{"compound": "tetragonal Au4Mn", "space_group": "I4/m", "system": "(110)-oriented surface, slab thickness = 4.6 Å", "method": "GGA-PBEsol", "density of states within about 0.2 eV of the Fermi level [states/eV per atom]": 0.329, "spin polarisation near the Fermi level [%]": -11.48, "largest spin moment on one atom [μB]": 3.938}
{"compound": "trigonal Al2Co", "space_group": "P-3m1", "system": "(11-20)-oriented surface, slab thickness = 6.9 Å", "method": "GGA-PBEsol", "density of states within about 0.2 eV of the Fermi level [states/eV per atom]": 0.814, "spin polarisation near the Fermi level [%]": -34.65, "largest spin moment on one atom [μB]": 1.123}
{"compound": "tetragonal Ga2Co", "space_group": "P4/mmm", "system": "(001)-oriented surface, slab thickness = 11.4 Å", "method": "GGA-PBE", "density of states within about 0.2 eV of the Fermi level [states/eV per atom]": 0.678}
{"compound": "orthorhombic InAuPdPt", "space_group": "Pmm2", "system": "(110)-oriented surface, slab thickness = 7.1 Å", "method": "vdW-DF2", "density of states within about 0.2 eV of the Fermi level [states/eV per atom]": 0.340}
{"compound": "tetragonal NbHfC2", "space_group": "P4/mmm", "system": "(110)-oriented surface, slab thickness = 9.1 Å", "method": "GGA-PBEsol", "density of states within about 0.2 eV of the Fermi level [states/eV per atom]": 0.234}
{"compound": "YPtGa", "space_group": "P-62m", "system": "(10-10) surface, 18.9 Å film", "method": "r²SCAN", "density of states within about 0.2 eV of the Fermi level [states/eV per atom]": 0.626}
{"compound": "orthorhombic Sn2Ni3Cu", "space_group": "Immm", "method": "GGA-PBE", "density of states within about 0.2 eV of the Fermi level [states/eV per atom]": 0.622}
{"compound": "cubic Sn2CoMn", "space_group": "Fm-3m", "system": "(110)-oriented surface, slab thickness = 4.4 Å", "method": "GGA-PBEsol", "remark": "not the ground state", "density of states within about 0.2 eV of the Fermi level [states/eV per atom]": 0.884, "spin polarisation near the Fermi level [%]": -33.79, "largest spin moment on one atom [μB]": 3.452}
{"compound": "Ag2Mg", "system": "(001) slab, ~10 Å slab cut parallel to the {0001} planes of the hexagonal parent structure", "method": "PBE+D3", "density of states within about 0.2 eV of the Fermi level [states/eV per atom]": 0.313}
{"compound": "rock salt indium phosphide", "space_group": "Fm-3m", "method": "r²SCAN", "density of states within about 0.2 eV of the Fermi level [states/eV per atom]": 0.506, "mean Fermi velocity [10⁵ m/s]": 7.031}
{"compound": "tetragonal Co2CeSi2", "space_group": "I4/mmm", "system": "(100)-oriented surface, slab thickness = 5.8 Å", "method": "GGA-PBEsol", "remark": "doubtful", "density of states within about 0.2 eV of the Fermi level [states/eV per atom]": 1.760}
{"compound": "trigonal PtCrTe2", "space_group": "P-3m1", "system": "(11-20)-oriented surface, slab thickness = 4.2 Å", "method": "WC", "density of states within about 0.2 eV of the Fermi level [states/eV per atom]": 0.494, "largest spin moment on one atom [μB]": 3.227}
{"compound": "Ga2NAs", "space_group": "Pmn21", "method": "r²SCAN", "density of states within about 0.2 eV of the Fermi level [states/eV per atom]": 0.022}
{"compound": "orthorhombic ZnMg", "space_group": "Pmmn", "method": "WC", "density of states within about 0.2 eV of the Fermi level [states/eV per atom]": 0.308, "mean Fermi velocity [10⁵ m/s]": 10.06}
{"compound": "rhombohedral InSbTe3", "space_group": "R3m", "system": "2D sheet, 3-layer stack", "method": "LDA", "remark": "doubtful", "density of states within about 0.2 eV of the Fermi level [states/eV per atom]": 0.150}
{"compound": "awaruite (FeNi3)", "experiment": "ordered moment 2.99 μB (Cu3Au type, for Fe, ordered state)", "method": "GGA-PBEsol", "density of states within about 0.2 eV of the Fermi level [states/eV per atom]": 0.757, "spin polarisation near the Fermi level [%]": -58.75, "largest spin moment on one atom [μB]": 2.828}